Simulation summary

We ran r2SCAN+rVV10 on SrCa<sub>2</sub>MgBr<sub>8</sub> (P2/m) and found that its hole mass along an axis tilted 10° from [101] is 1.8 m_e, its hole mass along an axis tilted 13° from [10−1] is 5.3 m_e and its m<sub>h</sub>* (∥ b) is 7.8 m_e.

When GdYH<sub>2</sub>I<sub>4</sub> (P-6m2) is calculated with r2SCAN+rVV10, the hole effective mass m<sub>h</sub>* in the (001) plane is 1.4 m_e and the effective mass of holes in the c direction is 0.92 m_e.

When AgSiBO<sub>4</sub> (I-4) is calculated with DFT-r2SCAN, the hole effective mass m<sub>h</sub>* in the (001) plane is 3.9 m_e and the effective mass of holes in the c direction is 18 m_e.

We ran r2SCAN+U+rVV10 on WHBr<sub>6</sub> (P-1) and found that its hole mass along an axis tilted 5° from [111] is 1.8 m_e, its hole mass along an axis tilted 16° from [01−1] is 3.7 m_e and its hole eff. mass (12° from a) is 6.6 m_e.

When hexagonal La3CoWO6S3 (No. 176) is calculated with DFT-r2SCAN, the effective mass of holes in the c direction is 4.7 m_e.

We ran r2SCAN+rVV10 on K<sub>2</sub>Sm<sub>2</sub>PaSe<sub>6</sub> (C2/m) and found that its hole eff. mass (3° from a) is 41 m_e.

We ran DFT-r2SCAN on CeIrH<sub>6</sub> (R-3m) and found that its hole effective mass m<sub>h</sub>* in the (001) plane is 16 m_e and its effective mass of holes in the c direction is 8.2 m_e.

When C<sub>26</sub>H<sub>18</sub>Cl<sub>6</sub>N<sub>2</sub>O<sub>2</sub> (P-1) is calculated with r2SCAN+rVV10, the hole eff. mass (2° from a) is 1.2 m_e and the hole mass along an axis tilted 11° from [01−1] is 28 m_e.